Simulation summary

According to DFT-PBEsol, Ni3PtFe2Mn2 (space group C2/m, No. 12) has a lattice parameter along the a axis of 8.821 angstrom, a b-axis length of 5.072 angstrom, a c of 5.068 angstrom, a mass density of 10.59 g/cm3, an average nearest-neighbour interatomic distance of 2.534 angstrom and a β (conventional cell) of 124.9 degrees.
At the PBEsol+SOC level, Sn2CoCa (space group P4/nmm, No. 129) (at 6 GPa) shows a mean density of states in a window of roughly ±0.2 eV centred on EF of 0.739 states/eV per atom.
According to DFT (r2SCAN), ordered Rb0.25K1.75O (space group Imm2, No. 44) has a mass density of 2.230 g/cm3, an average nearest-neighbour interatomic distance of 2.657 angstrom, a lattice parameter along the a axis of 8.470 angstrom, a b-axis length of 8.534 angstrom, a c of 8.720 angstrom and an average of the 3 shortest interatomic distances from the Rb site of 2.771 angstrom.
According to hybrid DFT (HSE06), SrSbAsO6 (space group P312, No. 149) (+1.5% shear strain between [1-100] and [0001]) has a threshold energy for strong absorption (10 per micrometer) of 5.903 eV, a 589 nm reflectivity of 7.962 %, an index of refraction n for 589 nm light of 1.786, a k at 589 nm of 0.000, an index of refraction n for 193 nm light of 2.150 and a k at 193 nm of 0.307.
At the MS-PBEl level, AlPt4 (space group I4/m, No. 87) shows a mean density of states in a window of roughly ±0.2 eV centred on EF of 1.067 states/eV per atom.
According to DFT (r2SCAN), Sc3Ga2N5 (space group I-4m2) has a heat of formation of -1.3 eV atom⁻¹.
According to hybrid DFT (HSE06), Sn2GePb5 (space group Imm2, No. 44) has a calculated band gap of 0.0 eV.
According to DFT-PBEsol, Y3C2 (space group R-3m) has a mean density of states in a window of roughly ±0.2 eV centred on EF of 0.376 states/eV per atom, an elastic stiffness constant C11 of 163.3 GPa, an elastic stiffness constant C12 of 45.56 GPa, an elastic stiffness constant C13 of 12.00 GPa, an elastic stiffness constant C33 of 83.28 GPa and an elastic stiffness constant C44 of 0.00 GPa.
At the r2SCAN-L level, LaMn2Si2N (space group Cmmm) shows a magnetic moment of 0.0 μB/atom.
At the r2SCAN+rVV10 level, In6NiCoPd4 (space group I4/mmm, No. 139) shows a cell volume per atom of 17 Å³ per atom.
According to HSE06+BSE, C4H8N2S2 (space group C2/c, No. 15) has an exciton binding energy (lowest direct state) of 1.891 eV, a first bright exciton energy EX of 3.869 eV and a refractive index at λ = 589 nm from the Bethe–Salpeter equation of 1.915.
At the SevenNet-0 (machine-learned potential) level, Ta2PbKO6 (space group Fm-3m, No. 225) (+2% uniaxial strain along [110]) shows an energy relative to the unstrained structure of 3.203 meV atom⁻¹ and a uniaxial stress (+ tensile, − compressive) of 3.859 GPa.